## HfRuFeGe in F-43m
AM05 results
density of states within about 0.4 eV of the Fermi energy: 0.317 states/eV per atom

## Mo2Ru2CN in Imm2
DFT-HSE06 results
remark: doubtful: it includes the strain energy of another functional's geometry
ΔHf: 0.1 eV per atom